Computed values

At the DFT-HSE06 level, intermetallic Rh2ZnPdBi8 [Pmmm, orthorhombic] (remark: doubtful: it includes the strain energy of another functional's geometry) shows a configurational energy (I4/mmm ordering taken as zero) of 4.794 meV atom⁻¹.
According to PET-OMat-S (machine-learned potential), yttrium manganese sulfide (Y2MnS4) [Fd-3m, cubic] has a formation energy from the elements of -1.67 eV per atom.
At the OFR2 level, IrRuZnGa [F-43m] (+1% biaxial strain in the (110) plane) shows a D(E) averaged from about 0.2 eV below to about 0.2 eV above EF of 0.949 states/eV per atom and an average band velocity magnitude at EF of 4.275 10⁵ m/s.
At the DFT-HSE06 level, magnesium lead mercury telluride (Mg2PbHg4Te7) [R3m, rhombohedral] shows a unit cell dimension a of 4.641 angstrom, a unit-cell edge length c of 82.06 angstrom, a volumetric mass density of 6.351 g/cc and an average nearest-neighbor distance of 2.845 angstrom.
At the DFT-HSE06 level, iridium copper sulfide (IrCuS4) [P2/m, monoclinic] shows a calculated VBM–CBM gap of 0.53 eV.
According to DFT-PBEsol, GdSbO4 [P2/c] has a magnetization M of 1.17 Bohr magnetons per atom.
At the PET-OMat-S (machine-learned potential) level, chromium antimonide (CrSb2) [Pnn2, orthorhombic] (-1% uniaxial strain parallel to [100]) shows an E_strain of 0.430 meV atom⁻¹ and a uniaxial stress (tension positive) of -0.551 GPa.
At the DFT (LDA) level, intermetallic SrCaPb [Pnma, orthorhombic] (shear strain of +1.2% between the [010] and [001] directions) (remark: doubtful: the gap is so narrow that the bands may be inverted) shows an electron effective mass m* of 0.13 mₑ.
At the DFT (LDA) level, zinc indium manganese sulfide (Zn2In3MnS8) [R-3m, rhombohedral] shows a D(E) averaged from about 0.4 eV below to about 0.4 eV above EF of 0.294 states/eV per atom, an electron spin polarization in an energy window around EF of -63.91 % and a largest on-site spin moment of 2.121 μB.
At the DFT-PBEsol level, intermetallic Lu4FeZn3 [P4/mmm, tetragonal] (remark: without LO-TO splitting) shows a highest Γ-point phonon frequency of 182 cm⁻¹.
According to DFT-PBEsol, CCrN2V2 [Fmmm, orthorhombic] ((001) biaxial strain, ε = -0.5%) has a magnetization M of 0.00 Bohr magnetons per atom.
At the evGW0@r²SCAN level, CdAuF5 [P-1] (-1.5% biaxial strain in the (001) plane) shows a calculated minimum direct band gap of 6.901 eV.
According to DFT-r2SCAN, Ca4H6BrCl [C2/m] (-1.5% uniaxial strain along [010]) has an orientationally averaged effective hole mass (harmonic average) of 0.273 mₑ, an E_strain of 0.825 meV atom⁻¹ and a uniaxial stress (tension positive) of -1.098 GPa.
At the DFT-PBEsol level, X2 phase O5SiY2 ((010) biaxial strain, ε = +1.5%) shows an E_strain of 4.237 meV atom⁻¹ and an avg. in-plane stress (+ = tension) of 3.594 GPa.
At the DFT-PBEsol level, BGeMn [P21/m, monoclinic] shows a mean atomic volume of 10.5 Å³ per atom.
According to DFT-PBEsol, intermetallic TaNb2Co8Al [R3m, rhombohedral] has a D(E) averaged from about 0.4 eV below to about 0.4 eV above EF of 1.332 states/eV per atom and a largest on-site spin moment of 0.005 μB.